Crystal	System	Functional	Remark	Initial-state Zn 1s core-level binding energy shift relative to the Zn average in the defect-free film [eV]	Initial-state Zn 1s core-level binding energy shift relative to the same atom in the defect-free structure [eV]
amorphous In-Zn oxide (In:Zn = 1:5)	Zn atom (bonded to 4 O; 2.40 Å from the defect) at interstitial H (charge +1; as a hydroxyl; nearest metals Zn at 2.2 Å, Zn at 2.3 Å, Zn at 2.4 Å, Zn at 2.5 Å and Zn at 2.6 Å)	r²SCAN	not checked against measurements; a learned potential made the glass; without the cell's charged background, about 0.2 eV higher per unit of positive charge; with the core hole its sign may differ	0.16	0.03
amorphous oxide of In and Zn in the atomic ratio 1:2	Zn atom (bonded to 4 O; 2.96 Å from the defect) at an O vacancy (charge 0; the missing O was bonded to 1 In and 3 Zn; nearest metals Zn at 1.7 Å, In at 2.4 Å, Zn at 2.4 Å, Zn at 2.7 Å and Zn at 3.0 Å)	r²SCAN	not checked against measurements; a learned potential made the glass; with the core hole its sign may differ	0.22	0.16
amorphous oxide of Ga and Zn in the atomic ratio 1:5	Zn atom (bonded to 4 O; 3.48 Å from the defect) (the lower in shift of 2 such) at an O vacancy with one H 2.8 Å away (charge -1; as H on metal; the missing O was bonded to 1 Ga and 2 Zn; the metals nearest to the vacant site are Zn at 1.5 Å, Ga at 1.6 Å, Zn at 1.9 Å, Zn at 3.2 Å and Zn at 3.5 Å)	r²SCAN	not checked against measurements; a learned potential made the glass; metals trap two of the electrons, and in HSE06 such forms are almost never as stable as charge +1; without the cell's charged background, about 0.2 eV higher per unit of positive charge; with the core hole its sign may differ	-0.38	-0.11
amorphous oxide of Ga and Zn in the atomic ratio 1:2	Zn atom (with a share of the trapped electrons; neighbours O at 1.96 and 1.96 Å; nearest metal Zn at 2.37 Å; 4.57 Å from the defect) at interstitial H (charge -1; as a hydroxyl; nearest metals Zn at 2.4 Å, Zn at 2.4 Å, Ga at 2.5 Å, Zn at 2.9 Å and Zn at 3.1 Å)	r²SCAN	not checked against measurements; a learned potential made the glass; metals trap two of the electrons, and in HSE06 such forms are almost never as stable as charge +1; includes a lasting rearrangement of the glass; without the cell's charged background, about 0.2 eV higher per unit of positive charge; with the core hole its sign may differ	1.41	1.32
amorphous In-Zn oxide (In:Zn = 2:1)	Zn atom (bonded to 4 O; to 5 O without the defect; 2.24 Å from the defect) at an O vacancy holding one H (charge +1; as H on metal; the missing O was bonded to 3 In and 1 Zn; nearest metals In at 2.0 Å, Zn at 2.2 Å, In at 2.2 Å, In at 2.7 Å and Zn at 3.3 Å)	r²SCAN	not checked against measurements; a learned potential made the glass; without the cell's charged background, about 0.2 eV higher per unit of positive charge; with the core hole its sign may differ	0.14	0.51
amorphous oxide of Ga and Zn in the atomic ratio 5:1	Zn atom (with a share of the trapped electrons; neighbours O at 1.93, 2.00 and 2.12 Å; nearest metal Ga at 2.58 Å; 1.67 Å from the defect) at an O vacancy with one H 2.4 Å away (charge -1; as H on metal; the missing O was bonded to 2 Ga and 1 Zn; the metals nearest to the vacant site are Ga at 1.5 Å, Zn at 1.7 Å, Ga at 2.1 Å, Ga at 2.6 Å and Ga at 2.9 Å)	r²SCAN	not checked against measurements; a learned potential made the glass; metals trap two of the electrons; without the cell's charged background, about 0.2 eV higher per unit of positive charge; with the core hole its sign may differ	0.26	0.65
amorphous In-Ga-Zn-O (In:Ga:Zn = 1:1:4)	Zn atom (bonded to 4 O; to 5 O without the defect; 2.64 Å from the defect) at an O vacancy holding one H (charge +1; as H on metal; the missing O was bonded to 1 In, 1 Ga and 2 Zn; nearest metals Ga at 1.8 Å, Zn at 2.0 Å, In at 2.5 Å, Zn at 2.6 Å and Ga at 3.2 Å)	r²SCAN	not checked against measurements; a learned potential made the glass; without the cell's charged background, about 0.2 eV higher per unit of positive charge; with the core hole its sign may differ	0.61	0.45
amorphous oxide of In and Zn in the atomic ratio 1:1	Zn atom (bonded to 4 O; 2.13 Å from the defect) at an O vacancy (charge +2; the missing O was bonded to 1 In and 2 Zn; nearest metals Zn at 2.1 Å, Zn at 2.1 Å, In at 2.5 Å, In at 3.4 Å and Zn at 3.5 Å)	r²SCAN	not checked against measurements; a learned potential made the glass; without the cell's charged background, about 0.2 eV higher per unit of positive charge; with the core hole its sign may differ	0.22	0.51
amorphous In-Ga-Zn-O (In:Ga:Zn = 1:3:6)	Zn atom (bonded to 4 O; 2.50 Å from the defect) at interstitial H (charge +1; as a hydroxyl; nearest metals Zn at 2.3 Å, Zn at 2.4 Å, Zn at 2.5 Å, Zn at 2.6 Å and In at 2.8 Å)	r²SCAN	not checked against measurements; a learned potential made the glass; includes a lasting rearrangement of the glass; without the cell's charged background, about 0.2 eV higher per unit of positive charge; with the core hole its sign may differ	0.32	0.17